Calculated properties

formula & symmetry & case & method & remark & result \\
\hline
rhombohedral AlLaO3 & R-3c & Hf_{Al}-V_{La} associate, lowest-energy structure taken separately for each charge & HSE06 & rough, as the host's stress is far from linear; the supercell may bias an open shell's anisotropy; not checked against measurements & strain derivative of the defect formation energy, dE_f/dε, for biaxial tension in the (001) plane, q = -1, EF at the VBM -199 meV/%; dE_f/dε for uniaxial stress ∥ [100] (ε > 0 in tension, q = -1, EF = E_VBM, min. over orientations) -171 meV/%; max. dE_f/dε over orientations (uniaxial stress ∥ [100], tensile ε > 0, q = -1, EF = E_VBM) 25 meV/% \\
pristine C54 TiSi2(001) & - & surface Ti atom (bonded to 8 Si, and to 5 C of the adsorbate; 0.4 Å above the adsorbate-free surface's top heavy atom) beside intact adsorbed HfCp(NMe2)3, 0.64 nm⁻² coverage & PBEsol ΔSCF on r2SCAN+rVV10 geometries & its lab check passed, but had no case like this; the thin slab distorts; the surface is metastable, as it has a lower form; partly dissociated, with a bond stretched by over 18%; its calibration, in a metal, may not carry over; at best metastable, as a reacted form is lower & Ti 2p3/2 BE (vs. EF, one-point calibration to experiment) 454.23 eV \\
adsorbate-free Cu(111) & - & Sn atom (bonded to 4 N, and to 2 Cu of the surface) of intact adsorbed Sn(NMe2)4, 0.67 nm⁻² coverage & RPBE ΔSCF on r2SCAN+rVV10 geometries & its lab check passed, but had no case like this; partly dissociated, with a bond stretched by over 18%; its calibration, in a metal, may not carry over; at best metastable, as a reacted form is lower & Sn 3d5/2 BE (vs. EF, one-point calibration to experiment) 485.06 eV \\
ScI3 adsorbed on Al/Sc-terminated Al3Sc(111) precovered with 10.3 H per nm² & - & 1.16 nm² cell & RPBE//rev-vdW-DF2 & the same calculation in rev-vdW-DF2 missed its lab check on clean surfaces & binding energy to the surface (negative if bound) -1.42 eV; change in adsorption energy relative to the clean surface (positive = weaker binding) 0.79 eV \\
Si-Cl bond cleavage in Si(SiH3)3-Cl (cluster model of halogen-etched Si) by aqueous OH⁻ & - & 1 extra explicit H2O, 1 M etchant, direct path, no adduct & PBE0-D3(BJ)/SMD//B3LYP-D4 & this method missed its lab check; rough, as its top isn't a saddle; with so few waters the barrier may be far off & ΔG‡ at 25 °C (maximum rise in G from the reactants or any prior minimum) 33.4 kJ mol⁻¹; log10 of the Eyring rate constant per bond (s⁻¹) at 25 °C and 1 M etchant 6.9 \\
Ru & P63/mmc & cleavage along a (0001) plane doped with Se at Ru sites, 3.95 Se atoms/nm² (1 per 4 primitive surface cells), charge-neutral supercell, cleaved between atomic layers 2.13 Å apart & r²SCAN & not checked against measurements & Griffith work of fracture after relaxation (both fracture surfaces together) 3.85 J m-2 \\
GeNi & Pnma & MnP-type cell with c > a > b, [010] shear loading on (101), otherwise stress-free & PBEsol & - & true (Cauchy) shear stress when sheared by 1.4% 1.41 GPa; true (Cauchy) shear stress when sheared by 3.5% 3.46 GPa; true (Cauchy) shear stress when sheared by 7% 6.49 GPa; true (Cauchy) shear stress when sheared by 8.8% 7.56 GPa; true (Cauchy) shear stress when sheared by 9.6% 7.80 GPa; true (Cauchy) shear stress when sheared by 10.5% 7.85 GPa \\
indium gallium oxide (amorphous, 1 In per 5 Ga) & - & Ga atom (bonded to 4 O; to 5 O without the defect; 3.10 Å from the defect) at interstitial H (charge -1; as a hydroxyl; nearest metals Ga at 2.3 Å, Ga at 2.6 Å, In at 2.7 Å, Ga at 2.8 Å and Ga at 3.1 Å) & HSE06 on r2SCAN geometries & such values missed their lab check; a learned potential made the glass; metals trap two of the electrons, and in HSE06 such forms are almost never as stable as charge +1 & ⁷¹Ga QCC (C_Q) 18.9 MHz \\
As dangling bond with mixed Al/Ga/In back bonds (one of each) near the As-terminated In0.5Ga0.5As(001)/Al2O3 interface & - & 1.1 Å into the In0.5Ga0.5As from interface 1, the upper As-terminated (001) face of In0.5Ga0.5As against Al2O3, total charge 0, reaction: among the atoms of As-H + HF, a step that breaks As-H, Al-O and F-H and forms As-As, O-Al, O-Al, Al-O, Al-O and H-H & HSE06 + transition-state theory with a kT/h prefactor & one path at one site in one model; a more direct path may be much lower; an end point may not be fully relaxed; may include a change elsewhere in the stack; not checked against measurements & zero-point-corrected log10 of the reverse reaction rate in s⁻¹ at 125 °C -5.7; zero-point-corrected log10 of the reverse reaction rate in s⁻¹ at 400 °C 2.1 \\
N4Si3 & - & primary N recoil, single run in a 182-atom β-Si3N4 supercell at 0 K, 46.9 eV primary knock-on atom on a threefold axis with 3 Si nearest neighbours, launched roughly 3° off [10-10], 6° from head-on with one of them, on a line missing the Si atom 1.7 Å ahead by 0.2 Å & r2SCAN molecular dynamics & - & ΔE_pot at 26.35 fs (relative to the pristine crystal) 24.73 eV; ΔE_pot at 39.68 fs (relative to the pristine crystal) 32.34 eV; ΔE_pot at 59.2 fs (relative to the pristine crystal) 35.73 eV; ΔE_pot at 88.4 fs (relative to the pristine crystal) 30.76 eV; ΔE_pot at 129.92 fs (relative to the pristine crystal) 25.47 eV; ΔE_pot at 194.41 fs (relative to the pristine crystal) 22.96 eV \\
W/Ti(0001) (single adatom) & - & - & PBEsol & the program warned about an electronic state; functionals disagree on its spin & ΔE for adatom–surface atom exchange -1.517 eV \\
beta-Ga2O3 & C2/m & Mg on Ga's site next to S on O's site, charge 0, spin 1/2, on the O site with 3 Ga at a mean 1.91 Å and the Ga site with 6 O at a mean 2.00 Å, about C1 symmetry, nucleus: O with 3 Ga at 1.88 to 2.04 Å, 2.49 Å from the atom with the most spin & HSE06 & this charge is never the stable one & p-projected spin magnetization within the atom's PAW sphere 0.225 electrons \\